r2SCAN predicts that recoil-free γ-ray resonance absorption by osmium-189 in monoclinic CdNa2O6Os (P21/c) has an Os Mössbauer isomer shift with respect to the ¹⁸⁹Ir source of -2.73 mm/s.
r2SCAN+rVV10 gives recoil-free γ-ray resonance absorption by osmium-189 in tetragonal Cl6OsRb2 (I4/mmm) an Os Mössbauer isomer shift with respect to the ¹⁸⁹Ir source of 0.94 mm/s.
r2SCAN predicts that recoil-free γ-ray resonance absorption by osmium-189 in tetragonal BaO4OsRb2 (I-4) has an Os Mössbauer isomer shift with respect to the ¹⁸⁹Ir source of -2.04 mm/s.
r2SCAN predicts that recoil-free γ-ray resonance absorption by osmium-189 in orthorhombic Cs3H7Os (Fmm2) has an Os Mössbauer isomer shift with respect to the ¹⁸⁹Ir source of 0.06 mm/s.